First-principles data

amorphous InGaZnO4 of low density (5.24 g/cm³), Ga atom (bonded to 4 O; 3.04 Å from the defect) at an O vacancy (charge +2; the missing O was bonded to 1 In, 1 Ga and 1 Zn; nearest metals Zn at 2.2 Å, Ga at 3.0 Å, Zn at 3.4 Å, In at 3.4 Å and Zn at 3.4 Å) by LAK on r2SCAN geometries (remark: such values missed their lab check; a learned potential made the glass; the structure isn't a minimum in HSE06; includes a lasting rearrangement of the glass) => gallium-71 quadrupolar coupling C_Q 23.7 MHz